Calculated properties

Crystal  Symmetry  System  experiment  Functional  Remark  Result
TaMo5  P-3m1, No. 164  -  -  EAM (force field)  without LO-TO splitting  top zone-centre optical mode 253 cm^-1
RuAgBi2O6  R3, No. 146  -  -  GGA-PBEsol  -  formation energy per atom -0.94 eV atom⁻¹
Sr2AlNbO6  Fm-3m  -1% biaxial strain in the (110) plane  -  HSE  -  calculated band gap E_g 4.49 eV
Y4InGa3Se2  Pm, No. 6  -  -  r²SCAN  -  calculated band gap E_g 0.00 eV
Li2Ga2S3Se  C2, No. 5  shear strain of +6.75% between the [001] and [010] directions  -  r²SCAN  -  strain energy per atom 7.621 meV per atom; shear stress 1.746 GPa
SrCo2Sn2  I4/mmm, No. 139  -  -  r²SCAN  -  electronic DOS in a window of about ±0.2 eV centered on the Fermi energy 0.568 states/eV per atom
In3N2P  P3m1, No. 156  -  -  r²SCAN  -  cell volume per atom 18.6 Å^3/atom
V2Ir3Mg  P4/mmm, No. 123  -  -  PBEsol+DMFT  -  largest paramagnetic-state d-shell local moment at long times 0.344 Bohr magnetons; instantaneous d-shell moment (maximum over sites) 1.844 Bohr magnetons; quasiparticle mass renormalization 1.274
Co2HfGa  P4/mmm, No. 123  biaxial ε_∥ = +3%, (001) plane  -  r2SCAN+SOC  -  electronic DOS in a window of about ±0.2 eV centered on the Fermi energy 0.284 states/eV per atom; largest local spin magnetic moment μ_spin 0.789 Bohr magnetons; maximum absolute site-resolved orbital moment m_orb 0.026 Bohr magnetons
Mg2Hg2Se3Te  R3m, No. 160  -  -  N12-SX  -  calculated smallest valence-to-conduction band gap at the same k-point 0.826 eV
CaFe2Al3  P4/mmm, No. 123  -  -  GGA-PBEsol  doubtful: it relaxed to a cell whose proportions differ from the given one's by over 8%  lowest ω_opt(Γ) (< 0 if imaginary) 139.9 cm^-1
Cs3KAu2AsP  Pm, No. 6  biaxial ε_∥ = -2%, (001) plane  -  GGA-PBEsol  -  lowest ω_opt(Γ) (< 0 if imaginary) 40.60 cm^-1
TlHF2  R-3m, No. 166  -  -  GGA-PBEsol  -  lowest ω_opt(Γ) (< 0 if imaginary) 75.85 cm^-1; mean clamped-ion dielectric constant 2.465; directionally averaged long-wavelength refractive index 1.570; linear birefringence (e-ray index minus o-ray index) -0.032
B2NP  P-4m2, No. 115  -  -  GGA-PBEsol  -  bulk modulus 232 GPa
ZrNbN2  P4/mmm, No. 123  shear strain of +3.38% between the [110] and [001] directions  -  r²SCAN  -  electronic DOS in a window of about ±0.2 eV centered on the Fermi energy 0.444 states/eV per atom; average electron speed at the Fermi level 8.292 10⁵ m/s; strain energy per atom 4.233 meV per atom; shear stress 3.694 GPa
LN-type zinc metatitanate  -  -  ZnTiO3 (R-3): band gap 3.1 eV  AM05  -  calculated band gap E_g 2.94 eV